[DFT-r2SCAN] CdCN2 in R-3m, no. 166, uniaxial strain ∥ [11-20]: +0.75%: energy relative to the unstrained cell = 0.189 meV/atom, uniaxial stress, positive in tension = 0.612 GPa
[MS0] cubic diamond (C), under biaxial strain of -1.2% in the (110) plane: energy relative to the unstrained cell = 7.138 meV/atom, mean in-plane stress, positive in tension = -16.55 GPa
[GFN1-xTB (tight binding)] InGaAl4P6 in P3m1, -2% biaxial strain in the (0001) plane: energy relative to the unstrained cell = 8.425 meV/atom, mean in-plane stress, positive in tension = -3.130 GPa
[DFT-HSE06] PbSiGe2 in C2/m, +3% uniaxial strain along [010], other dimensions held: energy relative to the unstrained cell = 8.159 meV/atom, uniaxial stress, positive in tension = 3.254 GPa
[PET-MAD-S 1.6 (machine-learned potential)] HfTaGaC in P-3m1, no. 164, under biaxial strain of -1% in the (11-20) plane: energy relative to the unstrained cell = 3.318 meV/atom, mean in-plane stress, positive in tension = -3.459 GPa